First-principles data

We ran HSE06 hybrid DFT on a (001) slab of Co$_2$P$_2$O$_7$ (P-1, no. 2) (top layer 2 O, then Co, from the bulk band edges) and found that its ionization energy is 8.0 eV.
We ran HSE06 hybrid DFT on a (101) slab of Ni$_2$MgO$_4$ (I4$_1$/a, no. 88) (top layer 2 O, then Mg, from the bulk band edges) and found that its ionization energy is 7.1 eV.
When a (001) slab of beta-BeO (top layer BeO, then BeO, from the bulk band edges) is calculated with r2SCAN meta-GGA, the ionization energy is 7.5 eV.
We ran r2SCAN meta-GGA on a (101) slab of HgMgSi$_2$As$_4$ (I-4, no. 82) (top layer half a plane of Hg, then As, from the bulk band edges) and found that its ionization energy is 5.2 eV.
When a (-112) slab of BaC$_2$O$_4$ (P-1, no. 2) (top layer 2 O (out of BaO$_2$), then Ba (out of BaO$_2$) and O, from the bulk band edges) is calculated with HSE06 hybrid DFT, the ionization energy is 7.7 eV.
When a (001) slab of CdCu$_2$SiTeSe$_3$ (Cm, no. 8) (top layer half a plane of Cu, then Te, from the bulk band edges) is calculated with r2SCAN meta-GGA, the ionization energy is 4.6 eV.
When the (311) surface of AuInCr4S8 (F-43m) (ending in half a plane of S over S, S and In, from the bulk band edges) is calculated with HSE06 hybrid DFT, the ionization energy is 5.7 eV.
We ran HSE06 hybrid DFT on a (011) slab of α-SrCN$_2$ (Pnma, no. 62) (top layer N, then SrC, from the bulk band edges) and found that its ionization energy is 5.3 eV.